First-principles data

## reduced-density amorphous InGaZnO<sub>4</sub> (ρ = 5.24 g cm⁻³), In atom (neighbours O at 2.06, 2.10, 2.18, 2.50 and 2.52 Å; H at 1.79 Å; nearest metal Zn at 3.16 Å; 1.79 Å from the defect) at interstitial H (charge -1; as H on metal; nearest metals In at 1.8 Å, In at 1.9 Å, Zn at 2.6 Å, Ga at 2.8 Å and In at 3.4 Å)
HSE06 on r²SCAN geometries results
remark: such values missed their lab check, which had only other elements; a learned potential made the glass; usually not the lowest form at this charge; includes a lasting rearrangement of the glass
QCC C_Q for In-115: -284 MHz
asymmetry parameter of the nuclear quadrupole interaction: 0.77

## α-cristobalite SiO<sub>2</sub>(101) slab bearing 4.9 single silanols (≡Si-OH) per square nanometer of surface, band of the rock of CH3 bonded to N (the 3rd highest in wavenumber of 4 such; one mode per cell) at the reacting site after the step O-H* + SiMe2(NMe2)2 → O-SiMe2(NMe2)* + HNMe2, 1.6 nm² cell
r²SCAN+rVV10 results
remark: the product may have lower forms
contribution of the assigned motion to the band: 75 %

## addition RuOF<sub>4</sub>(g) + CH<sub>3</sub>OH(g) → Ru(CH<sub>3</sub>O)(OH)F<sub>4</sub>(g)
ωB97M-V//ωB97X-D3(BJ) results
remark: not checked against measurements; spin-contaminated
TS enthalpy relative to isolated reactants (triplet surface, T = 298 K): 88.0 kJ mol⁻¹

## polar o-ZrO<sub>2</sub> with 6.25% of the cations replaced by Al and 1.56% of the O sites left vacant as compensation, (001) film at -2% biaxial strain, one quasi-random Zr30Al2O63 cell, single domain, axis 1 the long one and 3 along the polarization as counted from fluorite
DFT-PBEsol results
remark: not checked against measurements
piezoelectric stress constant e31: -0.19 C/m2
piezoelectric stress constant e32: -1.69 C/m2
piezoelectric stress constant e15: 0.01 C/m2
piezoelectric stress constant e24: 1.13 C/m2

## adatom of rhodium on the CsCl-type RhAl(211) surface terminated by both Al and Rh atoms, ideal cut
RPBE + transition-state theory with r²SCAN vibrations results
remark: the same calculation in r2SCAN missed its lab check on pure metals' adatoms; a lower path may exist; this ideal face wouldn't be stable in equilibrium
log10 of the surface-defect hopping diffusivity in cm²/s at 300 °C, transverse to [01-1]: -18.8
log₁₀ δD (surface mass transport, cm³/s, 100 °C, across [01-1], stoichiometric): -49.1
log₁₀ δD (surface mass transport, cm³/s, 300 °C, across [01-1], stoichiometric): -34.6
log₁₀ δD (surface mass transport, cm³/s, 400 °C, across [01-1], stoichiometric): -30.6

## β-Si<sub>3</sub>N<sub>4</sub>, pair made of P incorporated on the Si sublattice and C incorporated on the N sublattice, in its lowest form at each charge
DFT-r2SCAN results
remark: the pair may not be bound; not checked against measurements
relaxation volume in charge state -2 with the Fermi level at the valence band maximum: 6.0 Å3
relaxation volume in charge state -2 with the Fermi level at the conduction band minimum: 1.4 Å3
strain derivative of the defect formation energy, dE_f/dε, for biaxial tension in the (001) plane, q = -2, E<sub>F</sub> at the VBM: -218 meV/%
rate of change of the formation energy with uniaxial-stress tensile strain along [100], q = -2, Fermi energy at the valence band edge, lowest value over orientations: -110 meV/%
formation energy change per unit tensile strain under [100] uniaxial stress, highest value over orientations, q = -2, E<sub>F</sub> at the valence band maximum: 30 meV/%

## cubic diamond (C), Ti at a substitutional site, neutral
DFT-r2SCAN results
on-site spring constant k<sub>min</sub> of titanium in the most compliant direction: 18.7 eV/Å²
on-site IFC of Ti (intermediate axis): 59.3 eV/Å²
on-site spring constant k<sub>max</sub> of titanium in the direction of greatest stiffness: 59.3 eV/Å²

## bare Ru(0001) surface, C atom (in C2H6Si; bonded to 3 H and Si, and to Ru of the surface) of the adsorbed product of the step SiMe3* → SiMe2* + Me* (earlier: SiMe3(NMe2) dissociates at its bond to NMe2), coverage 0.99 per nm²
PBEsol ΔSCF on r²SCAN+rVV10 geometries results
remark: its lab check passed, but had no case like this; the product may have lower forms
binding energy E<sub>b</sub> of the carbon 1s level with respect to the Fermi energy after calibration to one experimental line: 283.73 eV

## rock salt TiN, pair made of a Ti vacancy and In incorporated on the Ti sublattice, in the lowest form on its migration path
RPBE results
remark: a rival form or path lies close; not checked against measurements
minimum principal component of the elastic dipole tensor (positive = expansive): 6.1 eV
second-largest principal component of the elastic dipole tensor (positive if the defect expands the lattice): 6.3 eV
largest principal value of the elastic dipole tensor (positive for lattice expansion): 9.1 eV

## polar orthorhombic (Pca21) Hf0.5Zr0.5O2 with Al on 3.12% of the cation sites and Ta on 3.12% of the cation sites, stress-free, one quasi-random Hf15Zr15AlTaO64 cell
DFT-PBEsol results
remark: not checked against measurements
lattice parameter a: 5.240 Å
b: 5.017 Å
c lattice parameter: 5.045 Å

## theta-CuAl2 (I4/mcm), Co on Al's site
DFT-PBEsol results
remark: not checked against measurements
minimum principal component of the elastic dipole tensor (positive = expansive): -9.4 eV
second-largest principal component of the elastic dipole tensor (positive if the defect expands the lattice): -5.0 eV
largest principal value of the elastic dipole tensor (positive for lattice expansion): -2.8 eV

## gas-phase reaction cyclo[CH2CH2CH2CH2CH2CH2] → cyclo[CH2CH2CH2CH2CH2CH] + H
ωB97M(2)//PBE0-D3(BJ) results
reaction enthalpy Δ<sub>r</sub>H at T = 298 K: 415.9 kJ mol⁻¹